First-principles data

| crystal | symmetry | method | formation enthalpy [eV/atom] | lab value |
|---|---|---|---|---|
| Fe1 Ga2 Pt5 | #65 | DFT (r2SCAN) | -0.50 | - |
| Mo2 V5 W5 | #12 | DFT (r2SCAN) | -0.10 | - |
| Cu1 Rh1 | #166 | DFT (r2SCAN) | 0.06 | - |
| Br6 Cs4 Mn1 | #167 | r2SCAN+U+rVV10 | -1.85 | - |
| Mo1 O2 | #225 | r2SCAN+U | -2.08 | Mo1 O2 (P21/c): formation enthalpy = -588.9 kJ/mol, or -2.035 eV/atom (298 K) |
| Mg1 O4 Rb6 | #186 | DFT (r2SCAN) | -1.41 | - |
| Mg5Pd | Pmma | DFT (r2SCAN) | -0.24 | - |
| Ag1 Cl8 Na2 Pb1 | #2 | r2SCAN+rVV10 | -1.20 | - |
| Cl6 Co1 Na2 | #14 | r2SCAN+U | -1.18 | - |
| Li2GeSiS4 | Pmn21 | DFT (r2SCAN) | -0.95 | - |
| Br1 Cu2 I1 O4 Ra4 | #10 | r2SCAN+rVV10 | -2.10 | - |
| Cr1 Np3 Rb4 S8 | #166 | r2SCAN+rVV10 | -1.70 | - |
| Cr1 Mn5 O24 P6 | #1 | r2SCAN+U | -2.31 | - |
| Cs2 Np2 Te6 U1 | #12 | r2SCAN+rVV10 | -1.31 | - |
| Bi5 Sb3 | #8 | r2SCAN+rVV10 | 0.00 | - |
| Al1 Ba2 S5 Y1 | #36 | r2SCAN+rVV10 | -2.19 | - |